Calculated properties

compound  space group  case  method  remark  energy difference ΔE with respect to the Imm2 ordered configuration [meV per atom]
Ga₂AlN₃  No. 9  -  MS2  doubtful: it includes the strain energy of another functional's geometry  -0.551
Zn₅S₃SeTe  No. 21  -  PBE0  doubtful: it includes the strain energy of another functional's geometry  -1.763
ZrTaNbN3  C2/m  -  PET-MAD-S 1.6 (machine-learned potential)  doubtful: the cells may differ in a second way, such as a distortion that only some of them made, so their differences needn't come from the stated change  -4.139
In₂GaP₃  No. 8  P1-ordered  DFT (r2SCAN)  doubtful: it includes the strain energy of another functional's geometry  8.571
In₂Ga₂AlP₅  No. 22  -  DFT (PBEsol)  doubtful: it relaxed to a cell whose proportions differ from the given one's by over 8%  -2.520
NaLaZr2O6  Pmma  Pmma order with 67% unlike pairs  WC  doubtful: it includes the strain energy of another functional's geometry  -15.90
Ga₃PAs₂  No. 9  -  GFN1-xTB (tight binding)  -  -0.202
HfZr2CN2  C2  C2 order with 56% unlike pairs  DFT (LDA)  doubtful: it includes the strain energy of another functional's geometry  -1.289